Computed values

formula, space group, method, mean electron mass [m_e]
MgGe2As2S2, P-3m1, "r2SCAN+rVV10, without spin-orbit coupling", 0.32
orthorhombic BaThBr6, #51, r2SCAN+rVV10, 13.42